Computed values

Compound  Space group  measured  Method  Maximum local spin moment [μB]
CePd2Si2  I4/mmm, tetragonal  ordered moment 0.62 μB (ThCr2Si2 type, for Ce, neutron diffraction)  DFT-PBEsol  0.228